Within MACE-MPA-0 (machine-learned potential), zinc blende SnC is found to have a G$_{VRH}$ of 48.25 GPa, an isotropic Young's modulus in the Voigt–Reuss–Hill (VRH) scheme of 129.2 GPa, a single-crystal elastic constant C11 of 166.6 GPa, a single-crystal elastic constant C12 of 117.3 GPa, a single-crystal elastic constant C44 of 75.48 GPa and a highest Gamma-point phonon wavenumber of the calculated cell of 507.9 cm⁻¹.